* reduced-density amorphous InGaZnO4 (ρ = 5.53 g cm⁻³), O atom (bonded to 2 In and 1 Ga; 3.03 Å from the defect) at interstitial H (charge -1; as a hydroxyl; nearest metals Zn at 2.4 Å, In at 2.5 Å, In at 2.5 Å, In at 2.6 Å and Ga at 2.9 Å): DFT (r2SCAN) (remark: not checked against measurements; a learned potential made the glass; it may ionize in a larger cell; metals trap two of the electrons, and in HSE06 such forms are almost never as stable as charge +1; without the cell's charged background, about 0.2 eV higher per unit of positive charge; with the core hole its sign may differ) initial-state contribution to the O 1s binding energy shift from the average over O atoms in the defect-free film 0.32 eV, O 1s BE shift (initial state only, same atom, defective minus pristine) 0.14 eV
* non-crystalline In–Ga–Zn oxide with [In]:[Ga]:[Zn] = 3:1:2, O atom (bonded to 1 In, 1 Ga and 2 Zn; 3.01 Å from the defect) at an O vacancy holding two H (charge 0; as two H on metals; the missing O was bonded to 2 In and 1 Ga; nearest metals Ga at 1.8 Å, In at 2.1 Å, In at 2.4 Å, Ga at 3.4 Å and Zn at 3.5 Å): DFT (r2SCAN) (remark: not checked against measurements; a learned potential made the glass; with the core hole its sign may differ) initial-state contribution to the O 1s binding energy shift from the average over O atoms in the defect-free film 1.16 eV, O 1s BE shift (initial state only, same atom, defective minus pristine) 0.21 eV
* non-crystalline In–Ga–Zn oxide with [In]:[Ga]:[Zn] = 4:2:3, O atom (bonded to 1 In and 3 Zn; 2.68 Å from the defect) at an O vacancy (charge 0; the missing O was bonded to 3 In; nearest metals In at 1.5 Å, In at 2.1 Å, In at 2.5 Å, Zn at 2.8 Å and Zn at 3.3 Å): DFT (r2SCAN) (remark: not checked against measurements; a learned potential made the glass; with the core hole its sign may differ) initial-state contribution to the O 1s binding energy shift from the average over O atoms in the defect-free film 0.45 eV, O 1s BE shift (initial state only, same atom, defective minus pristine) -0.07 eV
* amorphous In-Ga oxide (In:Ga = 3:1), O atom (bonded to 4 In; 3.29 Å from the defect) at an O vacancy holding two H (charge +2; as one H on metal and a hydroxyl; the missing O was bonded to 3 In; nearest metals In at 1.8 Å, In at 2.2 Å, In at 2.3 Å, In at 3.7 Å and In at 3.7 Å): DFT (r2SCAN) (remark: not checked against measurements; a learned potential made the glass; without the cell's charged background, about 0.2 eV higher per unit of positive charge; with the core hole its sign may differ) initial-state contribution to the O 1s binding energy shift from the average over O atoms in the defect-free film -0.01 eV, O 1s BE shift (initial state only, same atom, defective minus pristine) 0.21 eV